| formula | functional | remark | result |
|---|---|---|---|
| glassy Si34.9Ti2.6O37.5N25 | a learned potential | - | density 2.692 g/cm3; total atom concentration 78.867 atoms/nm³; mean coordination number (CN) of cations 4.052 |
| glassy Se-As-Sb-Ga (30 at.% As, 15 at.% Sb and 5 at.% Ga, balance Se) | r²SCAN with HSE06's shift | a learned potential made the glass; this method failed a lab check: Tauc gap, between like materials | calculated Tauc gap 1.326 eV |
| amorphous As40S35Te25 | r²SCAN+rVV10 | a learned potential made the glass; its conductivities tend to be high | minimum thermal conductivity at 300 K (Cahill-Pohl model) 0.28 W m-1 K-1; Cahill-Pohl minimum thermal conductivity at high temperature 0.28 W m-1 K-1; longitudinal sound velocity 2.34 km/s; transverse sound velocity vt 1.23 km/s |
| amorphous Nb40Ti34La26 oxide | r²SCAN+rVV10 | a learned potential made the glass | density 4.834 g/cm3; Young's modulus E 79.439 GPa; cation coordination number (mean) 6.171; avg. bond length 2.144 Å; energy of formation from the elements -3.266 eV/atom |